Calculated properties

Q: What does HSE06 on r2SCAN geometries give for a Zn atom (bonded to 4 O at 1.91 to 2.24 Å) in amorphous InGaZnO4 (a-InGaZnO4) (pristine, quenched model 2) (remark: such values missed their lab check; a learned potential made the glass)?
A: The C_Q (e²qQ/h) of ⁶⁷Zn is 31.5 MHz.